Calculated properties

Task: estimate the PBEsol result for the barium strontium thallium iodide BaSrTl$_2$I$_6$ (space group R3).
Answer: theoretical smallest direct gap 3.388 eV